First-principles data

We ran DFT (r2SCAN) on InPt₇Ca₂As₃ [I-4m2] and found that its formation energy from the elements is -0.8 eV atom⁻¹.
When LiLaW2O8 [P-1] is calculated with DFT (r2SCAN), the formation energy from the elements is -2.8 eV atom⁻¹.
We ran DFT (r2SCAN) on OsSbTe [P2₁/c] and found that its formation energy from the elements is -0.1 eV atom⁻¹.
We ran DFT (r2SCAN) on Co₂Y₂Si₂C [C2/m] and found that its formation energy from the elements is -0.7 eV atom⁻¹.
We ran DFT (r2SCAN) on Hg₂Pd₁₈Hf₄C [I4mm] (nonmagnetic calculation) and found that its formation energy from the elements is -0.6 eV atom⁻¹.
We ran r²SCAN+rVV10 on CuRh₂Sb [Fm-3m] and found that its formation energy from the elements is -0.3 eV atom⁻¹.
When Pb₈Ge₇MoF₄₈ [P-1] is calculated with PBE0, the formation energy from the elements is -2.6 eV atom⁻¹.
When AlNiZr [P-62m] is calculated with r²SCAN+rVV10, the formation energy from the elements is -0.7 eV atom⁻¹.
When VNbC₂ [R-3m] is calculated with DFT (r2SCAN), the formation energy from the elements is -0.5 eV atom⁻¹.
We ran DFT (r2SCAN) on BaCa2(AsO4)2 [R-3] and found that its formation energy from the elements is -2.5 eV atom⁻¹.
We ran r²SCAN+rVV10 on Zr₃CTe [Cmcm] and found that its formation energy from the elements is -0.9 eV atom⁻¹.
When Fe₂Mn₁₃ [P-42₁m] is calculated with DFT (r2SCAN), the formation energy from the elements is 0.1 eV atom⁻¹.
When NdCo2As2 [I4/mmm] is calculated with DFT (r2SCAN), the formation energy from the elements is -0.7 eV atom⁻¹.
We ran DFT (r2SCAN) on X2-LSO [C2/c] and found that its formation energy from the elements is -3.6 eV atom⁻¹.
We ran r²SCAN+rVV10 on Ca₂Ge₃O₈ [C2/m] and found that its formation energy from the elements is -2.4 eV atom⁻¹.
We ran DFT (r2SCAN) on Sr₃Ba₃Sb₂N₂ [R-3m] and found that its formation energy from the elements is -1.1 eV atom⁻¹.
We ran DFT (r2SCAN) on Hf₅In₂N₃ [R-3m] and found that its formation energy from the elements is -1.3 eV atom⁻¹.
When Al₁₅Cu₁₆BiSe₁₆S₁₆ [C2] is calculated with r²SCANh, the formation energy from the elements is -0.9 eV atom⁻¹.
We ran DFT (r2SCAN) on RhLa₃O₆ [R-3] and found that its formation energy from the elements is -3.0 eV atom⁻¹.
We ran DFT (r2SCAN) on Sc₅AsTe₅ [Cm] and found that its formation energy from the elements is -1.4 eV atom⁻¹.
We ran DFT (r2SCAN) on alpha-europium(II) metaborate and found that its formation energy from the elements is -2.9 eV atom⁻¹.
We ran r²SCAN+U on CrSnP₂O₈ [P2₁/m] and found that its formation energy from the elements is -2.3 eV atom⁻¹.
We ran DFT (r2SCAN) on In₂CuAsTe₂ [I-4m2] and found that its formation energy from the elements is -0.4 eV atom⁻¹.
When BaV2O6 [C222] is calculated with hybrid DFT (HSE06), the formation energy from the elements is -2.7 eV atom⁻¹. Experiment gives it a formation enthalpy of -2282 kJ/mol (298 K).